MACE-MPA-0+D3(BJ) (machine-learned potential) gives AlGa$_{3}$B$_{4}$N$_{4}$As$_{4}$ (P-6m2, No. 187) (remark: doubtful: the cell and its end members may not have kept one structure) a ΔH$_{mix}$ relative to AlBNAs (P-6m2) and GaBNAs (P-6m2) of 7.217 meV atom⁻¹.